Computed values

fluorinated (110)-oriented rutile SnO2 with surface F densities of 4.7 nm⁻² (terminal) and 4.7 nm⁻² (bridging), surface Sn atom (bonded to 4 O and 2 F; 2.1 Å below the surface's top heavy atom; one of 6 alike) | r2SCAN on r2SCAN+rVV10 geometries | net Bader charge of the tin atom in the ground state 2.63 e | Q_Bader of Sn (final state, incl. core-hole charge) 2.97 e